Ga6P4AsSb in P3m1, neutral P vacancy defect (site 4 of 4), calculated in a cell of 36 atoms by r2SCAN (remark: doubtful) -> total magnetic moment per cell 1 μB, maximum local spin moment 0.106 μB
hexagonal HgO, substitutional Ir on the Hg site, substituted fraction x = 1/12 by PBEsol+SOC (remark: doubtful: the moment doesn't fit the electron count, so bands are partly filled on this k-mesh) -> total magnetic moment per cell 0.864 μB, maximum local spin moment 0.552 μB, maximum absolute site-resolved orbital moment m_orb 0.120 μB
ZnGeO3 in Pnma, substitutional Ag on the Ge site, substituted fraction x = 1/8 by TASK -> total magnetic moment per cell 0.999 μB, maximum local spin moment 0.304 μB
Ba2UMnO6 in Fm-3m, neutral Mn vacancy defect, calculated in a cell of 40 atoms by TM -> total magnetic moment per cell 13 μB, maximum local spin moment 3.485 μB
GaAl2AsSb2 in P3m1, S substituting for As (next to 4 Al), 1 in 8 by HSE06 (remark: doubtful) -> total magnetic moment per cell 0.000 μB, maximum local spin moment 0.000 μB
cassiterite (SnO2), substitutional Cr on the Sn site, substituted fraction x = 1/8 by TM -> total magnetic moment per cell 2 μB, maximum local spin moment 1.943 μB
MgZn5S5Se in P3m1, substitutional P on the Se site, substituted fraction x = 1/4 by HSE06 (remark: doubtful: the k-mesh, or the interpolation on it, may be too coarse) -> total magnetic moment per cell 0.000 μB, maximum local spin moment 0.000 μB
Cs3Rb2AuBi2 in R-3m, neutral Rb vacancy defect, calculated in a cell of 32 atoms by PBEsol (remark: doubtful) -> total magnetic moment per cell 0.427 μB, maximum local spin moment 0.025 μB
MgMnBi2S4Cl2 in C2/m, neutral S vacancy defect (4-fold site), calculated in a cell of 30 atoms by PBEsol (remark: not the ground state) -> total magnetic moment per cell 15 μB, maximum local spin moment 4.179 μB
wurtzite-derived Mg2PN3, substitutional Nb on the Mg site, substituted fraction x = 1/12 by PBEsol -> total magnetic moment per cell 3 μB
K3InBr4 in I4/mmm, neutral Br vacancy defect (next to 1 In and 5 K), calculated in a cell of 32 atoms by LDA -> total magnetic moment per cell 1 μB, maximum local spin moment 0.476 μB
TiMoSTe3 in P3m1, V substituting for Ti, 1 in 4 by HSE06 (remark: doubtful) -> total magnetic moment per cell 1 μB
CoAl11 in P-3m1, neutral Al vacancy defect (site 4 of 6), calculated in a cell of 48 atoms by MS0 (remark: doubtful) -> total magnetic moment per cell 3.823 μB
WCl3Br in C2/m, Te substituting for Br, 1 in 6 by rVV10 (remark: doubtful) -> total magnetic moment per cell 0.169 μB, maximum local spin moment 0.018 μB
scheelite-type CaMoO4 in I41/a, substitutional Al on the Mo site, doped with 12.5% aluminum by r2SCAN -> total magnetic moment per cell 3 μB, maximum local spin moment 0.595 μB
ZrMn6AlSn5 in P-6m2, neutral Al antisite on the Sn site (site 3 of 4), calculated in a cell of 39 atoms by LDA (remark: doubtful) -> total magnetic moment per cell 34.84 μB
H2FePO5 in C2/c, N substituting for O (next to 2 H), 3.33% N by r2SCAN (remark: not the ground state; doubtful: the cell isn't fully relaxed) -> total magnetic moment per cell 29 μB, maximum local spin moment 4.070 μB
Zr3TiO8 in P-43m, Bi substituting for Ti, 1 in 4 by r2SCAN -> total magnetic moment per cell 1 μB, maximum local spin moment 0.157 μB
Ti3FePd12 in P-6m2, neutral Ti vacancy (site 1 of 2), 48-atom cell by r2SCAN (remark: doubtful) -> total magnetic moment per cell 12.64 μB
Cu2SiS3 in Cmc21, substitutional Sn on the Cu site, substituted fraction x = 1/12 by PBEsol -> total magnetic moment per cell 0.936 μB, maximum local spin moment 0.162 μB
Sr3V2O8 in R-3m, substitutional Sn on the vanadium site, doped with 25% tin by PBEsol+U+SOC -> total magnetic moment per cell 1.001 μB, maximum absolute site-resolved orbital moment m_orb 0.005 μB
PuOF in P4/nmm, substitutional N on the O site, substituted fraction x = 1/8 by HISS -> total magnetic moment per cell 39 μB, maximum local spin moment 4.365 μB
Mn2CoSb in F-43m, neutral Mn antisite on the Sb site, calculated in a cell of 32 atoms by LDA (remark: doubtful) -> total magnetic moment per cell 33.99 μB
ordered W0.75Mo0.25S0.75Se1.25 in P3m1, substitutional P on the Se site (site 1 of 5), substituted fraction x = 1/15 by PBE0 (remark: doubtful) -> total magnetic moment per cell 0.111 μB, maximum local spin moment 0.031 μB
Cu2CdSiS4 in Pmn21, Br substituting for S (site 2 of 3), 1 in 16 by r²SCAN+D3(BJ) -> total magnetic moment per cell 1 μB, maximum local spin moment 0.269 μB
trirutile MgTa2O6, substitutional Te on the Mg site, substituted fraction x = 1/4 by PBEsol (remark: doubtful: the moment doesn't fit the electron count, so bands are partly filled on this k-mesh) -> total magnetic moment per cell 1.556 μB, maximum local spin moment 0.241 μB
CaV2O5 in P21/m, substitutional Sc on the Ca site, substituted fraction x = 1/4 by PBEsol+SOC (remark: doubtful) -> total magnetic moment per cell 0.012 μB, maximum local spin moment 1.138 μB, maximum absolute site-resolved orbital moment m_orb 0.017 μB
ordered Ga0.75Al0.25N in I-42m, neutral Al vacancy defect, calculated in a cell of 32 atoms by PBEsol (remark: doubtful) -> total magnetic moment per cell 0.497 μB, maximum local spin moment 0.094 μB
GaAl2BN4 in I-4, substitutional Sn on the Ga site, substituted fraction x = 1/5 by r²SCAN+rVV10 (remark: doubtful: the moment doesn't fit the electron count, so bands are partly filled on this k-mesh) -> total magnetic moment per cell 0.556 μB, maximum local spin moment 0.045 μB
NaSr2LaS4 in P2/m, neutral Na antisite on the La site, calculated in a cell of 32 atoms by PBEsol (remark: doubtful: the moment doesn't fit the electron count, so bands are partly filled on this k-mesh) -> total magnetic moment per cell 1.345 μB, maximum local spin moment 0.221 μB
double perovskite NaLa2RuO6, substitutional Sr on the La site, substituted fraction x = 1/8 by HISS (remark: not the ground state) -> total magnetic moment per cell 11 μB, maximum local spin moment 1.937 μB
CaPbTi2O6 in P4mm, neutral Ca antisite on the Ti site (site 2 of 2), calculated in a cell of 40 atoms by LDA (remark: doubtful) -> total magnetic moment per cell 0.369 μB, maximum local spin moment 0.057 μB